First-principles data

Formula  Case  Method  Remark  C44 [GPa]  C55 [GPa]  C66 [GPa]
Ce-doped polar orthorhombic Hf0.5Zr0.5O2 (Pca2₁) with Ce on 3.12% of cation sites  stress-free, one quasi-random Zr16Hf15CeO64 cell, single domain, axis 1 the long one and 3 along the polarization as counted from fluorite  r2SCAN  not checked against measurements  90  86  125